Compound & Case & Method & Remark & Interatomic potential at 0.8 Å [eV] & Interatomic potential at 0.9 Å [eV] & Interatomic potential at 1 Å [eV] & Interatomic potential at 1.1 Å [eV] & Interatomic potential at 1.2 Å [eV] & Interatomic potential at 1.3 Å [eV] \\
\hline
neutral Ne atom interacting with a neutral Ta atom in vacuum & ΔE = E_pair − ΣE_atom, lowest electronic state identified & scalar-relativistic LDA & not checked against measurements; lacks spin-orbit coupling, which matters here & 190.2 & 117.0 & 73.87 & 47.11 & 30.09 & 19.29 \\